hollandite KIr4O8 [I4/m] was studied in DFT (r2SCAN) (remark: the magnetic order is undecided), where its magnetic moment equals 0.23 μ_B/atom. Within r²SCAN+rVV10, rhombohedral ZnAlPS [R3m] is found to have a magnetic moment of 0.00 μ_B/atom. Within r²SCANh, Mg3Fe4V6O24 [P-1] is found to have a magnetic moment of 0.00 μ_B/atom. Within rev-vdW-DF2, rhombohedral CdGa4Sb4S [R3m] is found to have a magnetic moment of 0.00 μ_B/atom. monoclinic La6Ir2O [P2_1/c] was studied in DFT (r2SCAN), where its magnetic moment equals 0.00 μ_B/atom. Ba2CoSi2O7 [P-421m] was studied in r²SCAN+U, where its magnetic moment equals 0.00 μ_B/atom. orthorhombic Mg6GaGe2 [Immm] was studied in r²SCAN+rVV10, where its magnetic moment equals 0.00 μ_B/atom. cubic Nb3Al2C [P4_132] was studied in DFT (r2SCAN), where its magnetic moment equals 0.00 μ_B/atom.